Calculated properties

Task: estimate the HSE12 result for K₂HgGeSe₄ (space group I4̄2m).
Answer: calculated band-gap energy 2.8 eV